## TiCl4 adsorbed on hydroxylated hexagonal La2O3(0001) with 10.0 OH per nm², coverage 0.83 per nm², intact
r2SCAN+rVV10 results
remark: one of several forms of this termination; the surface is metastable, as it has a lower form; a bond of the surface opens
d_min(Cl_ads-La_surf): 3.25 Å
d_min(Ti_ads-O_surf): 1.69 Å
shortest H-bond distance r(H···Cl), surface O-H donor: 2.20 Å
largest Ti-Cl bond length change, adsorbed minus free molecule: 0.282 Å